Computed values

Q: What does DFT-PBEsol give for Al₂Ni₉Si (P4/mmm) (external pressure of 6 GPa)?
A: The mean density of states in a window of roughly ±0.4 eV centred on EF is 0.941 states/eV per atom.

Task: estimate the DFT-PBEsol result for Au₄Ti (Pnma) (under biaxial strain of +0.75% in the (001) plane).
Answer: mean density of states in a window of roughly ±0.4 eV centred on EF 0.440 states/eV per atom, energy difference ΔE with respect to the unstrained lattice 1.590 meV/atom and average in-plane normal stress (+ tensile, − compressive) 2.049 GPa

Task: estimate the r²SCAN+D3(BJ) result for Ti5S6Te4 (P3m1).
Answer: mean density of states in a window of roughly ±0.4 eV centred on EF 0.455 states/eV per atom

Q: What does DFT-r2SCAN give for PdIrHf₂Si₂ (Pmc2₁)?
A: The mean density of states in a window of roughly ±0.4 eV centred on EF is 0.478 states/eV per atom and the energy per atom referenced to the P21/c atomic arrangement is 13.30 meV/atom.

Q: What does optB88-vdW give for Cu₇W₆ (R3̄m)?
A: The mean density of states in a window of roughly ±0.4 eV centred on EF is 0.723 states/eV per atom.

Task: estimate the DFT-r2SCAN result for Ba3CoTa2O9 (P-3m1).
Answer: mean density of states in a window of roughly ±0.4 eV centred on EF 0.244 states/eV per atom, spin polarization near the Fermi level -100 % and largest on-site spin moment 2.688 μ_B

Task: estimate the r²SCAN+D3(BJ)-ATM result for BaSrZrTaO6 (I-4m2).
Answer: mean density of states in a window of roughly ±0.4 eV centred on EF 0.195 states/eV per atom

Q: What does rev-vdW-DF2 give for HfWS₂Te₂ (P3̄m1) (external pressure of 4.5 GPa)?
A: The mean density of states in a window of roughly ±0.4 eV centred on EF is 0.414 states/eV per atom.

Q: What does TM give for TiAl3-type Pt₃V (ferromagnetic (101) planes stacked antiferromagnetically)?
A: The mean density of states in a window of roughly ±0.4 eV centred on EF is 0.971 states/eV per atom and the largest on-site spin moment is 0.000 μ_B.
As measured, Pt3V (phase not stated) has an ordered moment of 1 μB (for V, 1.7 K, atomically ordered).

Task: estimate the DFT-r2SCAN result for Sc3UCo6Ge2 (P3m1).
Answer: mean density of states in a window of roughly ±0.4 eV centred on EF 0.976 states/eV per atom

Q: What does DFT-PBEsol give for WLaO₄ (C2/c) (+2% equibiaxial strain in (010), other strain components zero)?
A: The mean density of states in a window of roughly ±0.4 eV centred on EF is 0.463 states/eV per atom, the energy difference ΔE with respect to the unstrained lattice is 11.05 meV/atom and the average in-plane normal stress (+ tensile, − compressive) is 6.557 GPa.

Q: What does HISS give for Sc3Pd2Cu (P-3m1) (on the lattice of Sc3Au2Cu)?
A: The mean density of states in a window of roughly ±0.4 eV centred on EF is 0.528 states/eV per atom.

Q: What does DFT-PBEsol give for In₄Cu₄Pd₄Ti₂ZrHf (I4̄2m) (in the HfZrTi₂Pd₄Cu₄Al₄ lattice)?
A: The mean density of states in a window of roughly ±0.4 eV centred on EF is 0.418 states/eV per atom.

Q: What does vdW-DF-cx give for Hf₄Se₇Te (P3m1) (under biaxial strain of -1.5% in the (0001) plane)?
A: The mean density of states in a window of roughly ±0.4 eV centred on EF is 0.179 states/eV per atom.

Q: What does DFT-HSE06 give for PdNbSi (Pnma) (under biaxial strain of +1.2% in the (010) plane)?
A: The mean density of states in a window of roughly ±0.4 eV centred on EF is 0.422 states/eV per atom, the energy difference ΔE with respect to the unstrained lattice is 2.697 meV/atom and the average in-plane normal stress (+ tensile, − compressive) is 2.444 GPa.

Q: What does WC give for Ni2Cu4SnBi7 (Pm)?
A: The mean density of states in a window of roughly ±0.4 eV centred on EF is 0.452 states/eV per atom.